DFT results

RuSi (ruthenium monosilicide) in Pm-3m, #221, [210] tensile deformation with full transverse and shear relaxation
functional: r2SCAN
deformation energy ΔE at 1% strain in tension: 1.1 meV atom⁻¹
deformation energy ΔE at 2.5% strain in tension: 6.8 meV atom⁻¹
deformation energy ΔE at 5% strain in tension: 27.2 meV atom⁻¹

bare Rh(111), Cl atom (in Cl2OW; bonded to W) of reacted WOCl4 (split into Cl2OW (on Rh) and 2 × Cl (on Rh)), coverage 1.01 per nm²
functional: r2SCAN+rVV10
remark: other products may be lower
bonded Cl–W distance: 2.27 Å
height h above the top non-H atom of the adsorbate-free slab: 3.8 Å